Simulation summary

* Ga3PAs2 [P3m1]: LDA shear modulus (Hill average) 49.10 GPa, Young's modulus (Hill average) 121.9 GPa, elastic constant C11 152.0 GPa, elastic constant C12 45.87 GPa, elastic constant C13 36.95 GPa
* CrNbN2 [Imma]: PET-OMat-S (machine-learned potential) shear modulus (Hill average) 90.78 GPa, Young's modulus (Hill average) 244.1 GPa, highest zone-centre vibration of the computed cell 590.3 cm⁻¹, energy relative to the P4/mmm order -12.59 meV/atom, Poisson's ratio (Hill average) 0.345, longitudinal speed of sound in a polycrystal 7.301 km/s
* Ta2V3CN4 [Cm]: PET-MAD-S 1.6 (machine-learned potential) shear modulus (Hill average) 229.7 GPa, Young's modulus (Hill average) 548.4 GPa
* Pb3Ge5 [P3m1]: PET-MAD-S 1.6 (machine-learned potential) shear modulus (Hill average) 6.11 GPa, Young's modulus (Hill average) 17.49 GPa, elastic constant C11 59.31 GPa, elastic constant C12 21.51 GPa, elastic constant C13 43.59 GPa, elastic constant C33 72.07 GPa